Computed values

zinc-blende cadmium monosulfide, point defect Te(S); DFT-HSE06; shortest Te–S separation, defect charge +2 2.45 angstrom; off-center displacement of Te (charge state +2) 0.67 angstrom